Relaxed structures from a DFT study of interstitial Cu at the perfect basal screw dislocation in GaN (P63mc)

They can include metastable forms and reference structures, such as a clean host or a free molecule. Learned potentials proposed many of the starting structures, and made any amorphous part.

The defect in the dipole's cell (CuGa288N288, charge +3, net moment 0.1 μB), relaxed in r2SCAN:
577
Lattice="16.6421 -15.5336 1.5917 16.5744 15.5336 -1.592 0 0 12.7345" pbc="T T T"
N 23.267 7.458 -0.751
Ga 10.378 8.051 -0.582
Ga 21.43 8.112 -0.568
N 21.415 4.912 -0.5
N 12.218 7.432 -0.454
N 21.438 10.056 -0.517
Ga 12.219 5.485 -0.418
Ga 17.724 5.522 -0.382
N 17.738 7.464 -0.439
Ga 15.897 8.093 -0.404
N 15.908 10.04 -0.378
Ga 12.231 10.648 -0.431
Ga 17.743 10.688 -0.396
N 15.896 4.863 -0.346
N 17.746 12.635 -0.304
Ga 15.911 13.266 -0.252
N 12.198 2.254 -0.21
Ga 15.868 2.918 -0.204
Ga 17.698 0.33 0.007
N 15.893 -0.326 0.075
Ga 12.226 0.312 0.149
N 3.866 2.28 0.228
Ga 29.765 2.921 0.23
Ga 15.913 -2.277 0.269
N 12.238 -2.918 0.365
Ga 21.473 -2.29 0.421
N 10.42 -0.324 0.357
N 26.021 2.241 0.374
Ga 10.408 -2.268 0.515
N 10.399 -5.491 0.629
Ga 7.603 2.904 0.571
N 7.611 4.851 0.636
Ga 26.053 5.516 0.585
Ga 23.31 -4.882 0.757
N 23.293 -2.913 0.824
Ga 24.23 2.934 0.792
N 24.211 4.865 0.85
Ga 24.2 8.103 0.827
Ga 6.7 -4.836 0.908
N 27.037 -5.537 1.026
N 6.692 -2.884 0.95
Ga 9.441 5.476 0.983
N 9.435 7.427 0.993
N 20.497 7.485 1.037
Ga 20.477 5.553 1.097
Ga 13.14 8.075 1.146
Ga 18.655 8.112 1.146
Ga 20.506 10.691 1.094
Ga 4.857 -2.263 1.174
Ga 27.061 -2.308 1.2
N 9.39 2.242 1.236
N 20.441 2.296 1.216
N 13.143 4.849 1.192
N 18.651 4.884 1.211
Ga 14.974 5.502 1.237
N 14.98 7.448 1.187
N 13.15 10.024 1.164
N 18.667 10.055 1.184
Ga 14.985 10.673 1.219
N 28.887 -2.935 1.285
Ga 6.643 0.357 1.323
Ga 18.603 2.944 1.328
N 14.988 12.623 1.324
Ga 18.666 13.274 1.295
N 27.137 -0.35 1.418
N 4.843 -0.314 1.405
N 14.958 2.264 1.406
Ga 13.124 2.906 1.371
N 32.56 -0.318 1.524
Ga 1.167 0.334 1.516
Ga 28.937 0.318 1.512
Ga 20.384 0.363 1.53
N 18.619 -0.325 1.616
Ga 14.973 0.317 1.655
N 15.019 -13.259 1.758
Ga 18.686 -12.606 1.776
N 13.158 -0.328 1.754
N 28.824 2.267 1.812
N 18.697 -10.656 1.929
Ga 15.017 -10.028 1.932
N 14.998 -2.914 1.878
Ga 13.161 -2.277 1.931
Ga 18.675 -2.28 1.877
Ga 9.436 0.317 1.943
Ga 4.795 2.932 1.858
Ga 27.004 2.94 1.939
N 13.177 -10.669 1.99
Ga 20.533 -10.018 2.02
N 15.004 -8.079 1.994
Ga 18.691 -7.441 2.018
N 18.695 -5.487 1.997
Ga 15.001 -4.865 1.98
N 20.525 -2.896 2.012
N 6.591 2.246 2.04
N 20.532 -8.068 2.119
Ga 13.164 -7.446 2.052
N 13.164 -5.498 2.058
Ga 20.532 -4.861 2.088
N 9.46 -2.9 2.146
N 26.986 4.869 2.144
N 9.461 -8.076 2.205
Ga 9.47 -4.85 2.234
Ga 6.662 5.488 2.22
Ga 24.241 -7.461 2.356
N 24.254 -5.497 2.371
Ga 24.3 -2.364 2.433
N 23.172 2.363 2.437
N 23.267 7.457 2.434
N 7.632 -5.482 2.476
Ga 7.639 -2.249 2.533
N 24.513 -0.438 2.531
Ga 23.267 5.514 2.464
Ga 26.113 -4.909 2.608
N 10.385 4.841 2.61
Ga 10.377 8.051 2.6
Ga 21.43 8.112 2.616
N 26.122 -2.966 2.748
Ga 22.972 0.524 2.747
N 21.411 4.922 2.683
N 12.217 7.432 2.73
N 17.738 7.465 2.745
N 21.438 10.057 2.666
N 3.928 -2.894 2.764
N 7.689 -0.308 2.756
Ga 10.372 2.9 2.826
Ga 21.339 3.007 2.76
N 15.897 4.863 2.838
Ga 12.219 5.486 2.765
Ga 17.724 5.523 2.803
Ga 15.897 8.094 2.779
N 15.907 10.041 2.804
Ga 12.227 10.652 2.754
Ga 17.742 10.688 2.788
Ga 29.797 -2.281 2.905
N 17.707 2.275 2.948
N 17.744 12.636 2.878
Ga 15.908 13.266 2.929
Ga 3.908 0.347 3.047
Ga 26.26 0.374 2.98
N 12.198 2.254 2.973
Ga 15.869 2.918 2.981
N 2.09 -0.312 3.08
N 29.806 -0.328 3.108
Ga 31.634 0.324 3.131
N 21.348 -0.312 3.156
Ga 17.703 0.329 3.194
N 17.767 -13.254 3.347
N 15.897 -0.325 3.261
Ga 12.227 0.312 3.333
Ga 15.937 -12.614 3.364
N 3.865 2.28 3.411
Ga 29.753 2.915 3.414
N 15.936 -10.665 3.513
Ga 17.773 -10.023 3.526
N 12.238 -2.919 3.549
N 17.758 -2.907 3.479
Ga 15.915 -2.276 3.453
N 10.421 -0.324 3.541
N 26.034 2.272 3.535
N 21.463 -10.652 3.612
Ga 12.256 -10.025 3.601
N 17.767 -8.073 3.603
Ga 15.926 -7.445 3.585
N 15.927 -5.494 3.575
Ga 17.763 -4.861 3.575
Ga 21.475 -2.284 3.605
N 12.235 -8.079 3.651
Ga 21.464 -7.446 3.726
N 21.473 -5.485 3.704
Ga 12.239 -4.866 3.654
Ga 10.408 -2.268 3.698
Ga 10.397 -7.441 3.786
N 10.399 -5.492 3.813
Ga 7.603 2.904 3.753
N 7.61 4.851 3.819
Ga 26.052 5.507 3.772
N 23.302 -8.089 3.922
Ga 23.313 -4.874 3.951
N 23.309 -2.894 4.037
Ga 24.222 2.92 3.976
N 24.208 4.855 4.036
Ga 24.201 8.102 4.01
Ga 6.7 -4.836 4.092
N 6.692 -2.884 4.134
N 27.034 -5.535 4.208
Ga 9.441 5.475 4.167
N 9.435 7.426 4.177
N 20.497 7.487 4.222
Ga 20.477 5.555 4.283
Ga 13.14 8.075 4.329
Ga 18.654 8.112 4.33
N 13.15 10.024 4.345
Ga 20.506 10.691 4.278
Ga 4.857 -2.263 4.357
Ga 27.041 -2.304 4.393
Cu 24.469 -0.414 4.402
N 9.39 2.242 4.419
N 20.451 2.297 4.402
N 13.144 4.848 4.375
N 18.653 4.883 4.395
Ga 14.974 5.502 4.421
N 14.98 7.448 4.37
N 18.667 10.055 4.367
Ga 14.986 10.673 4.402
N 28.871 -2.927 4.473
Ga 6.643 0.357 4.506
Ga 18.608 2.941 4.514
N 14.989 12.622 4.506
Ga 18.666 13.274 4.477
N 4.843 -0.314 4.587
N 27.043 -0.335 4.645
N 14.958 2.264 4.59
Ga 13.125 2.905 4.555
N 32.552 -0.318 4.701
Ga 1.162 0.333 4.697
Ga 28.887 0.312 4.72
Ga 20.41 0.363 4.716
N 18.635 -0.321 4.805
Ga 14.975 0.317 4.839
N 15.009 -13.261 4.941
N 13.159 -0.328 4.938
Ga 18.684 -12.607 4.96
N 28.815 2.261 4.999
Ga 4.795 2.931 5.042
N 18.696 -10.658 5.112
Ga 15.013 -10.03 5.116
N 14.998 -2.914 5.061
Ga 13.161 -2.278 5.114
Ga 18.676 -2.277 5.061
Ga 9.436 0.317 5.126
Ga 26.994 2.915 5.139
N 13.172 -10.673 5.173
Ga 20.532 -10.021 5.202
N 15.002 -8.081 5.177
Ga 13.164 -7.447 5.236
Ga 18.69 -7.442 5.201
N 13.164 -5.498 5.242
N 18.693 -5.487 5.18
Ga 15.001 -4.865 5.163
N 20.525 -2.895 5.196
N 6.591 2.245 5.223
N 20.53 -8.072 5.3
Ga 20.53 -4.863 5.272
N 9.46 -2.9 5.329
N 26.981 4.855 5.332
N 9.461 -8.082 5.39
Ga 9.47 -4.85 5.417
Ga 6.661 5.485 5.404
Ga 24.241 -7.465 5.54
N 24.252 -5.499 5.563
Ga 23.269 5.515 5.649
N 23.268 7.458 5.617
N 7.632 -5.483 5.659
Ga 7.639 -2.249 5.716
N 23.183 2.35 5.656
Ga 26.118 -4.926 5.8
Ga 24.297 -2.44 5.788
N 10.386 4.839 5.793
Ga 10.379 8.045 5.788
Ga 21.431 8.112 5.801
N 3.927 -2.894 5.947
N 7.689 -0.309 5.94
Ga 21.347 3.004 5.947
N 21.414 4.92 5.867
Ga 12.22 5.484 5.949
N 12.22 7.43 5.913
N 17.739 7.464 5.928
N 21.438 10.056 5.85
Ga 12.231 10.648 5.94
N 26.135 -2.982 5.956
Ga 10.372 2.899 6.009
N 15.898 4.863 6.021
Ga 17.725 5.522 5.986
Ga 15.897 8.093 5.962
N 15.908 10.04 5.987
Ga 17.743 10.688 5.971
Ga 29.798 -2.283 6.091
Ga 22.992 0.529 6.108
N 17.708 2.275 6.132
N 17.746 12.635 6.061
Ga 15.911 13.266 6.112
N 24.491 -0.509 6.25
Ga 3.908 0.346 6.228
N 12.198 2.254 6.157
Ga 15.871 2.917 6.164
N 2.089 -0.312 6.259
N 29.806 -0.33 6.288
Ga 31.634 0.323 6.31
N 15.9 -0.325 6.445
N 21.355 -0.32 6.373
Ga 17.708 0.329 6.378
Ga 26.203 0.334 6.376
N 17.763 -13.255 6.53
Ga 15.933 -12.615 6.546
Ga 12.227 0.312 6.516
Ga 15.914 -2.276 6.636
N 3.864 2.28 6.594
Ga 29.752 2.915 6.598
N 15.934 -10.667 6.696
Ga 17.771 -10.024 6.709
N 12.238 -2.919 6.732
N 17.756 -2.907 6.662
N 10.421 -0.324 6.724
N 21.462 -10.653 6.796
Ga 12.25 -10.031 6.784
N 12.233 -8.083 6.834
N 17.766 -8.074 6.786
Ga 15.925 -7.446 6.768
N 15.926 -5.495 6.758
Ga 12.239 -4.866 6.838
Ga 17.761 -4.862 6.759
Ga 21.457 -2.295 6.8
N 26.035 2.266 6.751
Ga 21.457 -7.457 6.91
N 21.457 -5.501 6.889
Ga 10.408 -2.268 6.881
Ga 7.603 2.903 6.937
Ga 10.397 -7.441 6.969
N 10.399 -5.493 6.996
N 7.61 4.85 7.003
Ga 26.058 5.509 6.958
N 23.299 -8.094 7.106
Ga 23.295 -4.92 7.156
Ga 24.24 2.941 7.17
N 24.212 4.867 7.223
Ga 24.202 8.102 7.194
Ga 6.7 -4.836 7.276
N 23.257 -2.96 7.278
N 6.692 -2.885 7.317
N 27.04 -5.544 7.397
Ga 9.443 5.47 7.352
N 9.439 7.418 7.363
N 20.498 7.483 7.406
Ga 4.857 -2.263 7.54
Ga 20.48 5.551 7.468
Ga 13.142 8.072 7.513
Ga 18.656 8.11 7.514
N 13.155 10.02 7.53
Ga 20.506 10.691 7.462
Ga 27.062 -2.303 7.599
N 9.39 2.241 7.602
N 20.45 2.293 7.587
N 13.144 4.847 7.559
N 18.654 4.882 7.579
Ga 14.975 5.501 7.604
N 14.982 7.447 7.554
N 18.668 10.054 7.55
Ga 14.989 10.67 7.586
N 28.887 -2.935 7.66
Ga 6.643 0.356 7.689
Ga 13.125 2.904 7.738
Ga 18.609 2.941 7.699
N 15 12.619 7.691
Ga 18.668 13.273 7.66
N 4.843 -0.314 7.769
N 14.958 2.263 7.773
N 27.128 -0.351 7.887
N 32.558 -0.318 7.878
Ga 1.166 0.333 7.877
Ga 28.928 0.316 7.92
Ga 20.403 0.362 7.918
N 18.631 -0.323 7.995
Ga 14.975 0.317 8.022
N 15.008 -13.262 8.124
Ga 18.683 -12.608 8.142
N 13.159 -0.329 8.121
N 14.998 -2.914 8.244
Ga 18.667 -2.279 8.249
N 28.828 2.266 8.19
Ga 4.795 2.93 8.225
N 18.694 -10.659 8.296
Ga 15.012 -10.031 8.298
Ga 15 -4.865 8.346
Ga 13.161 -2.278 8.298
Ga 9.435 0.316 8.309
Ga 27.004 2.918 8.34
N 13.172 -10.673 8.356
Ga 20.531 -10.024 8.387
N 15.002 -8.081 8.36
Ga 13.163 -7.448 8.419
Ga 18.688 -7.443 8.386
N 13.164 -5.5 8.425
N 18.687 -5.489 8.365
N 20.508 -2.898 8.386
N 6.591 2.245 8.407
N 20.527 -8.075 8.487
Ga 20.523 -4.866 8.458
N 9.46 -2.901 8.512
N 26.985 4.857 8.52
N 9.463 -8.081 8.574
Ga 9.47 -4.85 8.601
Ga 6.66 5.482 8.589
Ga 24.244 -7.48 8.727
N 24.259 -5.524 8.748
N 7.632 -5.483 8.843
N 23.192 2.315 8.818
Ga 23.27 5.518 8.834
N 23.268 7.459 8.802
Ga 24.303 -2.379 8.885
Ga 7.639 -2.25 8.9
Ga 26.115 -4.924 8.982
N 10.387 4.837 8.978
Ga 10.38 8.046 8.971
Ga 21.431 8.113 8.985
N 21.438 10.057 9.034
N 26.128 -2.986 9.131
N 3.929 -2.894 9.131
N 7.688 -0.309 9.123
Ga 21.356 2.989 9.13
N 21.42 4.908 9.051
Ga 12.22 5.484 9.132
N 12.22 7.429 9.097
N 17.74 7.463 9.112
Ga 15.898 8.092 9.146
Ga 12.233 10.646 9.122
N 24.537 -0.512 9.238
Ga 23.042 0.492 9.247
Ga 10.372 2.898 9.193
N 15.897 4.862 9.205
Ga 17.725 5.521 9.17
N 15.91 10.038 9.172
Ga 17.745 10.687 9.155
N 17.751 12.634 9.246
Ga 29.811 -2.283 9.277
N 12.198 2.253 9.34
N 17.707 2.274 9.316
Ga 15.869 2.917 9.348
Ga 15.917 13.265 9.297
N 2.091 -0.312 9.442
Ga 3.909 0.346 9.412
N 29.843 -0.333 9.479
Ga 26.215 0.31 9.525
Ga 31.656 0.325 9.497
N 15.897 -0.325 9.63
N 21.389 -0.319 9.557
Ga 17.704 0.33 9.565
N 17.765 -13.255 9.713
Ga 15.935 -12.615 9.728
Ga 12.226 0.311 9.699
N 17.751 -2.908 9.849
Ga 15.911 -2.277 9.821
N 3.866 2.279 9.778
Ga 29.762 2.918 9.785
N 15.934 -10.666 9.879
Ga 17.771 -10.024 9.892
N 15.924 -5.495 9.942
Ga 17.759 -4.862 9.944
N 12.238 -2.919 9.916
N 10.42 -0.324 9.908
N 26.035 2.25 9.935
N 21.461 -10.655 9.98
Ga 12.253 -10.03 9.969
N 12.234 -8.083 10.018
N 17.766 -8.074 9.971
Ga 15.925 -7.446 9.952
Ga 12.239 -4.867 10.021
Ga 21.471 -2.302 9.975
Ga 21.46 -7.454 10.093
N 21.463 -5.497 10.07
Ga 10.408 -2.268 10.065
Ga 7.603 2.903 10.122
Ga 26.056 5.506 10.143
Ga 10.397 -7.442 10.154
N 10.399 -5.493 10.18
N 7.611 4.849 10.188
N 23.299 -8.099 10.292
Ga 23.305 -4.901 10.319
N 23.277 -2.945 10.404
Ga 24.239 2.925 10.354
N 24.21 4.855 10.403
Ga 24.202 8.103 10.378
Ga 6.701 -4.836 10.459
N 6.692 -2.885 10.501
Ga 9.443 5.472 10.535
N 9.437 7.421 10.545
N 27.04 -5.543 10.579
Ga 20.48 5.547 10.649
N 20.498 7.481 10.588
Ga 20.506 10.691 10.646
Ga 4.857 -2.263 10.724
N 13.143 4.848 10.743
N 14.982 7.447 10.738
Ga 13.142 8.073 10.697
Ga 18.656 8.11 10.697
N 13.155 10.02 10.714
N 18.668 10.053 10.735
N 28.891 -2.939 10.84
Ga 27.065 -2.304 10.768
N 9.39 2.241 10.787
N 20.45 2.291 10.768
N 18.654 4.882 10.762
Ga 14.974 5.501 10.788
Ga 14.989 10.67 10.769
Ga 18.668 13.274 10.846
Ga 6.642 0.357 10.873
Ga 13.123 2.905 10.922
Ga 18.609 2.941 10.88
N 15 12.618 10.874
N 27.156 -0.356 11.038
N 4.842 -0.314 10.954
N 14.956 2.264 10.956
N 32.571 -0.319 11.067
Ga 1.174 0.334 11.063
Ga 28.941 0.315 11.092
Ga 20.411 0.361 11.094
N 18.638 -0.323 11.175
Ga 14.971 0.318 11.205
N 15.018 -13.26 11.31
Ga 18.685 -12.607 11.325
N 13.156 -0.329 11.304
N 14.996 -2.915 11.429
Ga 18.672 -2.28 11.43
N 28.832 2.266 11.371
Ga 4.795 2.932 11.409
N 13.176 -10.671 11.541
N 18.696 -10.657 11.479
Ga 15.015 -10.029 11.483
N 15.003 -8.08 11.545
N 18.692 -5.488 11.547
Ga 15 -4.865 11.531
Ga 13.159 -2.278 11.482
Ga 9.436 0.317 11.493
Ga 27.003 2.91 11.519
Ga 20.532 -10.021 11.571
Ga 13.163 -7.448 11.603
Ga 18.69 -7.442 11.569
N 13.163 -5.499 11.609
Ga 20.529 -4.863 11.639
N 20.517 -2.895 11.566
N 6.591 2.245 11.591
N 20.53 -8.072 11.671
N 9.46 -2.899 11.696
N 26.985 4.853 11.703
N 9.462 -8.083 11.758
Ga 9.47 -4.849 11.784
Ga 6.662 5.486 11.772
Ga 24.243 -7.471 11.908
N 24.258 -5.513 11.923
N 7.633 -5.482 12.027
Ga 24.301 -2.355 12.004
N 23.181 2.332 12
Ga 23.267 5.516 12.015
Ga 7.639 -2.249 12.084
N 24.516 -0.473 12.056
Ga 26.113 -4.914 12.16
N 10.386 4.84 12.162
N 26.123 -2.975 12.306
N 3.929 -2.894 12.316
N 7.688 -0.309 12.307
Ga 21.351 2.993 12.314
Ga 23.038 0.488 12.363
Ga 10.372 2.899 12.377
Ga 29.812 -2.285 12.455
N 17.704 2.274 12.496
N 2.091 -0.312 12.631
Ga 3.91 0.347 12.598
Ga 26.165 0.295 12.62
N 21.389 -0.31 12.743
N 29.852 -0.334 12.656
Ga 31.662 0.326 12.679
N 17.769 -13.254 12.898
Ga 15.941 -12.612 12.913
N 17.755 -2.908 13.03
N 15.937 -10.664 13.063
Ga 17.774 -10.023 13.076
Ga 15.926 -7.445 13.136
N 15.926 -5.495 13.126
Ga 17.762 -4.862 13.127
N 21.463 -10.653 13.164
Ga 12.252 -10.03 13.153
N 12.234 -8.082 13.202
N 17.768 -8.072 13.154
Ga 12.239 -4.866 13.205
Ga 10.398 -7.439 13.336
Ga 21.463 -7.448 13.276
N 21.47 -5.489 13.253
N 23.301 -8.092 13.475
